Calculated properties

Task: estimate the PBEsol + Boltzmann transport with electron-phonon scattering result for IrTe₂ [P3̄m1] (remark: the same calculation in r2SCAN missed its lab check on Hall coefficients for a constant mean free path; without dispersion, so weakly bound layers or chains may lie too far apart).
Answer: low-field Hall coefficient R0 for H ∥ a at T = 295 K -0.569 ×10⁻¹⁰ m³/C, weak-field ordinary Hall constant at 295 K for a c-axis field (positive if hole-like) -1.60 ×10⁻¹⁰ m³/C, orientation-averaged normal Hall coefficient at 295 K (low field, negative for n-type conduction) -0.914 ×10⁻¹⁰ m³/C and phonon-limited μH at 295 K (from directional averages) 2.7 cm2/V·s

Task: estimate the r2SCAN + Boltzmann transport with a constant mean free path result for Ag₃O [P3̄1m] (DFT-r2SCAN optimised crystal structure) (remark: this method missed its lab check; it has a gap, or nearly one, in some functional, so may be no metal; a component's sign depends on the scattering that is assumed; the bands' parts of the mean Hall coefficient nearly cancel, so unequal scattering could change even its sign).
Answer: low-field Hall coefficient R0 for H ∥ a at T = 295 K -17.2 ×10⁻¹⁰ m³/C, weak-field ordinary Hall constant at 295 K for a c-axis field (positive if hole-like) 29.8 ×10⁻¹⁰ m³/C and orientation-averaged normal Hall coefficient at 295 K (low field, negative for n-type conduction) -1.52 ×10⁻¹⁰ m³/C

Q: What does PBEsol + Boltzmann transport with a constant relaxation time give for LiZrSe2 [P-3m1] (r2SCAN structure) (remark: the same calculation in r2SCAN missed its lab check on Hall coefficients for a constant mean free path; the lattice has imaginary phonons at 295 K in one or more functionals; so anisotropic that a polycrystal's value can lie far from the mean)?
A: The low-field Hall coefficient R0 for H ∥ a at T = 295 K is 0.243 ×10⁻¹⁰ m³/C, the weak-field ordinary Hall constant at 295 K for a c-axis field (positive if hole-like) is -2.66 ×10⁻¹⁰ m³/C and the orientation-averaged normal Hall coefficient at 295 K (low field, negative for n-type conduction) is -0.724 ×10⁻¹⁰ m³/C.

Task: estimate the r2SCAN + Boltzmann transport with a constant relaxation time result for Li2PdGa [F-43m] (r2SCAN structure) (remark: this method missed its lab check on Hall coefficients for a constant mean free path; the mean Hall coefficient's sign depends on the scattering that is assumed).
Answer: low-field ordinary Hall constant at 295 K (positive if hole-like) 0.551 ×10⁻¹⁰ m³/C